Simulation summary

monoclinic LaCo₂Zn₂ [C2/m] was studied in r2SCAN, where its maximum sphere-projected spin moment equals 1.43 μB. cubic RaSnO₃ [Pm3̄m] was studied in r2SCAN, where its elastic modulus c11 equals 270 GPa, its elastic modulus c12 equals 93.0 GPa and its elastic modulus c44 equals 108 GPa. monoclinic GaCr₅Se₈ [C2/m] was studied in HSE06, where its calculated energy gap equals 0.83 eV. Na2CaPuF8 [I-4m2] was studied in r2SCAN, where its m_n* parallel to the (001) plane equals 31 m_0. Within r2SCAN, tetragonal Y₂Pt₄CuSb₃ [P4̄m2] is found to have a Drude plasma energy ħΩ_p of 3.84 eV, a root-mean-square Fermi velocity of 5.09 ×10⁵ m/s, a ρλ of 18.1 ×10⁻¹⁶ Ω m², a minimum unscreened plasma frequency of 2.98 eV, a highest plasma frequency ω_p in any direction of 4.21 eV and a ρ × λ (best axis) of 15.0 ×10⁻¹⁶ Ω m². Within r2SCAN+rVV10, Ba4Ge2Bi5 [P2/m] is found to have an optical reflectivity R at 450 nm of 48 %, an optical reflectivity R at 550 nm of 47 %, an optical reflectivity R at 633 nm of 43 % and an optical reflectivity R at 650 nm of 43 %. NiSnTeO6 [P-31c] was studied in r2SCAN+U, where its ΔE to next VB (same spin) equals 0.11 eV. Sr2BiScO6 [Fm-3m] was studied in r2SCAN, where its formation energy per atom equals -2.63 eV/atom. Within r2SCAN+rVV10, orthorhombic Cs₂NaPbBr₅ [Cmc2₁] is found to have a cesium 5p occupation number per atom of 6.0, a normalized first moment of the occupied Cs 5p projected density of states about the VBM of -6.43 eV, a lead 6s occupation number per atom of 2.0, a normalized first moment of the occupied Pb 6s projected density of states about the VBM of -6.26 eV, a lead 6p occupation number per atom of 1.4 and a bromine 4p occupation number per atom of 5.6. orthorhombic Y₂CoPdGe₄ [Amm2] was studied in r2SCAN, where its imaginary dielectric function ε_2 (interband only) at 3 eV equals 14 and its imaginary dielectric function ε_2 (interband only) at 5 eV equals 9.6. rhombohedral Ag₂SnGeBr₆ [R3] was studied in r2SCAN+rVV10, where its mean Bader charge on silver atoms equals 0.52 e, its mean Bader charge on tin atoms equals 1.19 e, its mean Bader charge on germanium atoms equals 1.01 e and its mean Bader charge on bromine atoms equals -0.54 e. orthorhombic Ba₂PN₃ [Cmce] was studied in HSE06, where its calculated E_g^dir equals 2.49 eV and its calculated band gap including spin-orbit coupling equals 2.49 eV. Mg5PdAu2In2 [P4/mbm] was studied in r2SCAN, where its formation energy per atom equals -0.41 eV/atom. cubic Y₂SnS₄ [Fd3̄m] was studied in r2SCAN+rVV10 shifted to the HSE06 gap, where its refractive index in the long-wavelength limit equals 2.70, its electronic contribution to the dielectric constant equals 7.30, its refractive index at 589 nm equals 4.16, its direct-transition absorption onset at α = 1 × 10⁴ cm⁻¹ equals 2.04 eV, its calculated optical absorption onset relative to E_g equals 0.09 eV and its direct-transition absorption onset at α = 10 × 10⁴ cm⁻¹ equals 2.06 eV. Within r2SCAN, tetragonal BaPdAgGe₂ [I4̄m2] is found to have a germanium 4s occupation number per atom of 1.6, a germanium 4s band centre (filled states only, Fermi level at zero) of -8.40 eV, a germanium 4p occupation number per atom of 3.2 and a germanium 4p band centre (filled states only, Fermi level at zero) of -2.55 eV. monoclinic Ca(HSeO₄)₂·H₂O [P2₁/c] was studied in r2SCAN+SOC, where its spin splitting ΔE_VB equals 0.00 meV, its valence-band spin-splitting coefficient α equals 0.00 eV Å, its conduction-electron spin splitting equals 0.00 meV and its linear spin-splitting coefficient of the conduction band equals 0.00 eV Å. Within r2SCAN, orthorhombic NaCuHfSe₂S [Cmcm] is found to have an electric field gradient V_zz at Se of 6.68 ×10²¹ V/m², a quadrupole asymmetry parameter for selenium of 0.27, an electric field gradient V_zz at S of 1.43 ×10²¹ V/m², a quadrupole asymmetry parameter for sulfur of 0.89, an abs(C_Q) for S of 2.41 MHz and a maximum sulfur nuclear quadrupole resonance (NQR) frequency of 1.35 MHz. monoclinic C₆H₅N₂O₆Rb [P2₁/c] was studied in r2SCAN+rVV10, where its electric field gradient V_zz at Rb equals -2.58 ×10²¹ V/m², its quadrupole asymmetry parameter for rubidium equals 0.30, its abs(C_Q) for Rb equals 8.31 MHz and its maximum rubidium nuclear quadrupole resonance (NQR) frequency equals 4.22 MHz. monoclinic MnGa₂O₄ [C2/m] was studied in r2SCAN+U, where its ΔE to next VB (same spin) equals 0.10 eV. monoclinic Sr₄Sn₂Bi₅ [P2/m] was studied in r2SCAN+rVV10, where its lightness in the CIE L*a*b* color space equals 76, its color coordinate a* equals -1, its CIELAB b* equals 3 and its C* equals 3. Within r2SCAN, perovskite RbYbF₃ is found to have a fluorine 2p occupation number per atom of 5.6 and a fluorine 2p band centre (filled states only, Fermi level at zero) of -8.29 eV. Ba2SrLaS4 [P2/m] was studied in r2SCAN+rVV10, where its average atomic basin volume of barium from Bader analysis equals 27.5 Å³, its average atomic basin volume of strontium from Bader analysis equals 19.0 Å³, its average atomic basin volume of lanthanum from Bader analysis equals 22.7 Å³ and its average atomic basin volume of sulfur from Bader analysis equals 33.7 Å³. monoclinic BaInSe₂ [P2₁/c] was studied in r2SCAN+rVV10, where its barium 5p occupation number per atom equals 6.0, its barium 5p band centre (filled states only, Fermi level at zero) equals -13.76 eV, its indium 5s occupation number per atom equals 1.4, its indium 5s band centre (filled states only, Fermi level at zero) equals -4.78 eV, its indium 5p occupation number per atom equals 1.5 and its selenium 4p occupation number per atom equals 4.9. monoclinic Ra₃RhO₆ [C2/m] was studied in r2SCAN, where its average atomic basin volume of radium from Bader analysis equals 27.0 Å³, its average atomic basin volume of rhodium from Bader analysis equals 9.7 Å³ and its average atomic basin volume of oxygen from Bader analysis equals 14.5 Å³.